First-principles data

According to r2SCAN, TaNbWAg<sub>3</sub> (#6) has a mean distance from the Ag site to its first shell of neighbours of 2.992 Å.